Q: What does r2SCAN give for zinc silicon nitride (P3m1, No. 156)?
A: The calculated bandgap is 1.18 eV.

Task: estimate the HSE06 result for ZnHf₄N₂S (P6̄m2, No. 187).
Answer: calculated bandgap 0.00 eV